Simulation summary

[Stillinger-Weber (force field)] Cd2Hg2ZnS5 [R3m]: bulk modulus B = 72 GPa
[MACE-MPA-0 (machine-learned potential)] AlRuGa [Cmcm]: bulk modulus B = 159 GPa
[PET-OMAD-S (machine-learned potential)] ordered Ga0.25Al0.75As [I-42m]: bulk modulus B = 66 GPa
[EAM (force field)] MgTiPtCu [F-43m]: bulk modulus B = 125 GPa
[SevenNet-0 (machine-learned potential)] MoPtNi2 [I4/mmm] (remark: doubtful: it relaxed to a cell whose proportions differ from the given one's by over 8%): bulk modulus B = 231 GPa
[PBEsol] TaCoRh2 [P4/mmm]: bulk modulus B = 285 GPa
[PBEsol] BaSr2Mg [Fm-3m]: bulk modulus B = 14 GPa
[PBEsol] La3LuNa4O4 [I4mm]: bulk modulus B = 20 GPa